DFT results

N replacing O near the interface of an amorphous Al$_{2}$O$_{3}$ layer on amorphous In$_{3}$GaZn$_{2}$O$_{8}$, 2.4 Å into the a-In$_{3}$GaZn$_{2}$O$_{8}$ from interface 1
functional: TASK
remark: one site in one model; the glass itself may hold the carrier; includes a wider rearrangement of the stack; its depth differs with its charge; the same calculation in HSE06 missed its lab check
Fermi level above the amorphous In$_{3}$GaZn$_{2}$O$_{8}$ VBM at which charge states +5 and 0 have equal formation energy: 0.94 eV

N on O's site near the interface of amorphous HfO2 on amorphous In3GaZn2O8, 0.5 Å into the amorphous In3GaZn2O8 from interface 1, at a site bonded to 1 Ga + 1 Hf + 1 Zn
functional: DFT-HSE06
remark: one site in one model; the glass itself may hold the carrier; includes a wider rearrangement of the stack; this method missed its lab check
Fermi level above the amorphous In$_{3}$GaZn$_{2}$O$_{8}$ VBM at which charge states 0 and -1 have equal formation energy: 1.87 eV
(0/-1) charge transition level below the CBM of amorphous In$_{3}$GaZn$_{2}$O$_{8}$: 0.40 eV
Fermi level above the amorphous HfO$_{2}$ VBM at which charge states 0 and -1 have equal formation energy: 2.26 eV
(0/-1) charge transition level below the CBM of amorphous HfO$_{2}$: 3.29 eV